DFT results

LDA gives hexagonal Ta2MoWN4 in #187 (superlattice, 1/1 stacking) (remark: doubtful: it includes the strain energy of another functional's geometry) a heat of formation of -1.05 eV/atom.
WC predicts that monoclinic TiSiN2O in #9 has a heat of formation of -1.87 eV/atom.
LDA predicts that hexagonal NbMoSe2S2 in #187 (superlattice, 4/4 stacking) (remark: doubtful: it includes the strain energy of another functional's geometry) has a heat of formation of -0.97 eV/atom.
r²SCAN gives hexagonal MoWS2Se2 in #187 (superlattice, 1/1 stacking) (remark: doubtful: it includes the strain energy of another functional's geometry) a heat of formation of -0.79 eV/atom.
LDA predicts that orthorhombic PdPtGeSi in #31 (superlattice, 2/2 stacking) (remark: doubtful: it includes the strain energy of another functional's geometry) has a heat of formation of -0.60 eV/atom.
SCAN gives C15 ZrV2 in #227 (remark: doubtful: it includes the strain energy of another functional's geometry) a heat of formation of 0.05 eV/atom.
PBEsol predicts that orthorhombic ZrVRe in #74 has a heat of formation of -0.37 eV/atom.
revPBE predicts that monoclinic W6ReMo in #10 (superlattice, 1/1 stacking) (remark: doubtful: it includes the strain energy of another functional's geometry) has a heat of formation of 0.05 eV/atom.